DFT results

ordered Ba₀.₂₅Sr₀.₇₅ZrO₃ in Pm, no. 6, point defect Sn_Zr (site 1 of 2), 1 of 8 replaced
functional: DFT-HSE06
calculated widest gap near the Fermi level: 5.326 eV
calculated gap between filled and empty levels: 5.326 eV

Hg₃Se₂Cl₂ in I2₁3, no. 199
functional: DFT-HSE06
calculated widest gap near the Fermi level: 2.906 eV
calculated gap between filled and empty levels: 2.906 eV
lab value: band gap = 3.2 eV

Sc₁₅NaC₁₂ in R3, no. 146
functional: DFT-HSE06
calculated widest gap near the Fermi level: 0.884 eV
calculated gap between filled and empty levels: 0.000 eV

SrSnS3 in Cmcm, Te substituting for S (5-fold site), 1 in 18
functional: TASK
calculated widest gap near the Fermi level: 0.967 eV
calculated gap between filled and empty levels: 0.967 eV

Al10Ge2O19 in Cmc21, P substituting for O (site 15 of 15), 1 in 38
functional: RS-DDH
calculated widest gap near the Fermi level: 3.300 eV
calculated gap between filled and empty levels: 3.300 eV
net spin moment of the cell: 1 μB
largest spin moment on one atom: 0.408 μB

InGaSSe in R3m
functional: GW (G0W0 from r2SCAN)
calculated widest gap near the Fermi level: 1.659 eV
calculated gap between filled and empty levels: 1.659 eV

scheelite-type UGeO₄, point defect Ge_U⁰, 24-atom supercell
functional: MVS
remark: doubtful
calculated widest gap near the Fermi level: 0.615 eV

stannite-type SnZnCu₂S₄
functional: r2SCANh
calculated widest gap near the Fermi level: 1.079 eV
calculated gap between filled and empty levels: 1.079 eV

MnK₂H₆ in Fm3̄m, no. 225, point defect Re_Mn, 1 of 4 replaced
functional: DFT-PBEsol
calculated widest gap near the Fermi level: 1.153 eV
calculated gap between filled and empty levels: 0.099 eV

ordered CdS₀.₆₂₅Se₀.₁₂₅Te₀.₂₅ in Pmm2, no. 25, point defect As_Te, 1 of 4 replaced
functional: HISS
remark: doubtful
calculated widest gap near the Fermi level: 0.693 eV
net spin moment of the cell: 1 μB
largest spin moment on one atom: 0.400 μB

SbBrCl₃ in P1, no. 1, point defect V_Br⁰ (site 1 of 2), 30-atom supercell
functional: rMS-RPBEl
calculated widest gap near the Fermi level: 1.478 eV
calculated gap between filled and empty levels: 0.382 eV

AlAs, point defect Cl_As, 1 of 27 replaced
functional: mTASK
calculated widest gap near the Fermi level: 2.588 eV
calculated gap between filled and empty levels: 0.166 eV
lab value: undoped AlAs (cubic, F-43m): band gap = 2.16 eV (indirect)

Zn₅CdS₆ in Cm, no. 8
functional: DFT-HSE06
calculated widest gap near the Fermi level: 2.999 eV
calculated gap between filled and empty levels: 2.999 eV

AuYSrSe₃ in Cmcm, no. 63, point defect Br_Se (6-fold site), 1 of 18 replaced
functional: DFT-PBEsol
calculated widest gap near the Fermi level: 1.175 eV
calculated gap between filled and empty levels: 0.000 eV

LaY2LuO6 in R3, Zr substituting for Y (site 1 of 2), 1 in 6
functional: DFT-HSE06
calculated widest gap near the Fermi level: 5.163 eV
calculated gap between filled and empty levels: 0.102 eV
net spin moment of the cell: 1 μB
largest spin moment on one atom: 0.247 μB

Mg2Si2P3As in C2, Sb substituting for P (site 2 of 2), 1 in 12
functional: DFT (LDA)
calculated widest gap near the Fermi level: 1.067 eV
calculated gap between filled and empty levels: 1.067 eV

ordered MoSe₁.₅Te₀.₅, point defect S_Se (site 2 of 3) in a sheet, 1 of 18 replaced
functional: HSEsol
calculated widest gap near the Fermi level: 1.792 eV
calculated gap between filled and empty levels: 1.792 eV

GeS₂ in Fdd2, no. 43
functional: B3LYP
calculated widest gap near the Fermi level: 3.883 eV
calculated gap between filled and empty levels: 3.883 eV
lab value: GeS2 (phase not stated): band gap = 3.4 eV

reidite (ZrSiO₄) in I4₁/a, no. 88, point defect S_O, 1 of 16 replaced
functional: DSH
calculated widest gap near the Fermi level: 5.320 eV
calculated gap between filled and empty levels: 5.320 eV
lab value: undoped ZrSiO4 (body-centred tetragonal, I41/amd): band gap = 6.5 eV (approximate experimental value)

Ge5S2Se2Te in Cm
functional: HSE12s
calculated widest gap near the Fermi level: 0.341 eV
calculated gap between filled and empty levels: 0.341 eV

spinel ZnGa2O4 in Fd-3m, Au substituting for Ga, 12.5% Au
functional: DSH
remark: doubtful
calculated widest gap near the Fermi level: 3.113 eV

chalcopyrite GaAgS₂, point defect In_Ga, 1 of 8 replaced
functional: DFT (LDA)
calculated widest gap near the Fermi level: 0.695 eV
calculated gap between filled and empty levels: 0.695 eV
lab value: undoped GaAgS2 (chalcopyrite, I-42d): band gap = 2.69 eV (300 K, direct)

LaOH in R3̄m, no. 166, point defect Liᵢ⁰, 24-atom supercell
functional: DFT-r2SCAN
calculated widest gap near the Fermi level: 2.594 eV
calculated gap between filled and empty levels: 0.373 eV

MoSnIn₂O₈ in Cmmm, no. 65, point defect Mo_In⁰, 24-atom supercell
functional: DFT-PBEsol
calculated widest gap near the Fermi level: 1.095 eV
calculated gap between filled and empty levels: 0.000 eV